Simulation summary

* InGaZnO₄ (amorphous, low density, 5.24 g/cm³), Zn atom (bonded to 4 O at 1.88 to 2.07 Å), no defects, quench #4: HSE06 on r2SCAN geometries (remark: such values missed their lab check; a learned potential made the glass) nuclear quadrupole coupling constant C_Q of ⁶⁷Zn -30.8 MHz
* gas-phase dissociation SnH3Et⁺ (in loosely held pieces) → SnH3 + C2H5⁺: ωB97M-V//ωB97X-D3(BJ) (remark: not checked against measurements) ΔE of dissociation at 0 K 2.18 eV